gaseous OsO2, name: osmium dioxide by ωB97M-V//ωB97X-D3(BJ) (remark: not checked against measurements; not a one-electron transition, so may not be a spectrum's first strong band) => anion vertical electron detachment energy (VEDE) 3.09 eV
gaseous Mo(NH2), name: amidomolybdenum by PBE0-D3(BJ)//ωB97X-D3(BJ) (remark: not checked against measurements) => anion vertical electron detachment energy (VEDE) 0.40 eV
gaseous ReBr, name: rhenium monobromide by ωB97M-V//ωB97X-D3(BJ) (remark: not checked against measurements) => anion vertical electron detachment energy (VEDE) 2.11 eV
gaseous CrO2(OH), name: hydroxodioxochromium by B2GP-PLYP-D3(BJ)//ωB97X-D3(BJ) (remark: not checked against measurements) => anion vertical electron detachment energy (VEDE) 2.15 eV
gaseous (SiCl3)2O, name: hexachlorodisiloxane by PBE0-D3(BJ)//ωB97X-D3(BJ) (remark: not checked against measurements) => anion vertical electron detachment energy (VEDE) 3.12 eV
gaseous BCl2(OiPr), name: dichloro(isopropoxy)borane by B2GP-PLYP-D3(BJ)//ωB97X-D3(BJ) (remark: not checked against measurements; the ion is at best metastable) => anion vertical electron detachment energy (VEDE) 1.20 eV
gaseous TiH2, name: titanium dihydride by ωB97M-V//ωB97X-D3(BJ) (remark: not checked against measurements; a ground state's spin is unsure; not a one-electron transition, so may not be a spectrum's first strong band) => anion vertical electron detachment energy (VEDE) 0.63 eV
gaseous IrO3, name: iridium trioxide by ωB97M-V//ωB97X-D3(BJ) (remark: not checked against measurements; the double hybrid and the other functionals disagree; spin-contaminated) => anion vertical electron detachment energy (VEDE) 3.59 eV
gaseous Rh(MeCp)(CO), name: carbonyl(methylcyclopentadienyl)rhodium by B2GP-PLYP-D3(BJ)//ωB97X-D3(BJ) (remark: not checked against measurements; lacks the spin-orbit correction) => anion vertical electron detachment energy (VEDE) 2.03 eV
gaseous Si2H5(NiPr2), name: (diisopropylamino)disilane by B2GP-PLYP-D3(BJ)//ωB97X-D3(BJ) (remark: not checked against measurements; the ion is at best metastable) => anion vertical electron detachment energy (VEDE) 0.34 eV
gaseous Se(tBu)Cl, name: (tert-butyl)chloroselenium by B2GP-PLYP-D3(BJ)//ωB97X-D3(BJ) (remark: not checked against measurements; spin-contaminated) => anion vertical electron detachment energy (VEDE) 2.91 eV
gaseous RuO2F2, name: difluorodioxoruthenium by CCSD(T)//ωB97X-D3(BJ) (remark: not checked against measurements; a large triples correction) => anion vertical electron detachment energy (VEDE) 3.35 eV
gaseous C2F5COF, name: pentafluoropropionyl fluoride by r2SCAN-D4//ωB97X-D3(BJ) (remark: not checked against measurements) => anion vertical electron detachment energy (VEDE) 1.92 eV
gaseous W(OH)2, name: dihydroxotungsten by r2SCAN-D4//ωB97X-D3(BJ) (remark: not checked against measurements) => anion vertical electron detachment energy (VEDE) 0.99 eV
gaseous SiH2(PMe3), name: dihydrido(trimethylphosphine)silicon by r2SCAN-D4//ωB97X-D3(BJ) (remark: not checked against measurements; the ion is at best metastable) => vertical detachment energy of the anion (weakly bound fragments) 1.61 eV
gaseous RuF2(OH), name: difluoro(hydroxo)ruthenium by CCSD(T)//ωB97X-D3(BJ) (remark: not checked against measurements; a ground state's spin is unsure; not a one-electron transition, so may not be a spectrum's first strong band) => anion vertical electron detachment energy (VEDE) 3.29 eV
gaseous CoFCl2, name: dichlorofluorocobalt by ωB97M-V//ωB97X-D3(BJ) (remark: not checked against measurements; not a one-electron transition, so may not be a spectrum's first strong band) => anion vertical electron detachment energy (VEDE) 4.90 eV
gaseous Ru(OH), name: hydroxoruthenium by r2SCAN-D4//ωB97X-D3(BJ) (remark: not checked against measurements; a ground state's spin is unsure; not a one-electron transition, so may not be a spectrum's first strong band) => anion vertical electron detachment energy (VEDE) 1.14 eV
gaseous NbH3, name: niobium trihydride by PBE0-D3(BJ)//ωB97X-D3(BJ) (remark: not checked against measurements) => anion vertical electron detachment energy (VEDE) 1.49 eV
gaseous WH2Cl3, name: trichlorodihydridotungsten by CCSD(T)//ωB97X-D3(BJ) (remark: not checked against measurements) => anion vertical electron detachment energy (VEDE) 3.16 eV
gaseous CF3CH=CHF, name: (E)-1,3,3,3-tetrafluoropropene by r2SCAN-D4//ωB97X-D3(BJ) (remark: not checked against measurements; the ion is at best metastable) => anion vertical electron detachment energy (VEDE) 1.05 eV
gaseous Pt(O2CH), name: (formato)platinum by ωB97M-V//ωB97X-D3(BJ) (remark: not checked against measurements; unsure, as CCSD(T) disagrees) => vertical detachment energy of the rearranged anion 2.54 eV
gaseous CF3C≡CF, name: tetrafluoropropyne by CCSD(T)//ωB97X-D3(BJ) (remark: not checked against measurements) => anion vertical electron detachment energy (VEDE) 2.19 eV
gaseous ZnHI, name: hydridoiodozinc by B2GP-PLYP-D3(BJ)//ωB97X-D3(BJ) (remark: not checked against measurements; probably a little low, as the bonds to iodine come out too short) => anion vertical electron detachment energy (VEDE) 1.46 eV